First-principles data

With r2SCAN+rVV10, we obtain for the reaction O-H* + SiH2I2 → O-SiHI2* + H2 on methylated amorphous SiO2 (a model of SiOCH), with 2.8 Si-CH3 and 1.4 OH per nm² (1.45 nm² cell) (remark: one patch of a glass that a learned potential made; the slab may have a lower form) a length of the new Si-O bond in the product of 1.61 Å.